DFT results

Crystal & Space group & Method & Mean nearest-neighbour (NN) distance of titanium for a coordination number of 12 [Å] \\
\hline
Zr$_2$TiCo$_3$Cu$_6$ & Fmmm & DFT-r2SCAN & 2.619 \\
Mg$_6$Sc$_6$ZrTi$_2$ & Fmmm & DFT-r2SCAN & 3.117 \\
TaTi$_3$Ru$_4$Ni$_4$Pt$_4$ & Immm & DFT-r2SCAN & 2.684 \\
CoAg$_3$Ti$_3$Al & C222 & DFT-PBEsol & 2.804 \\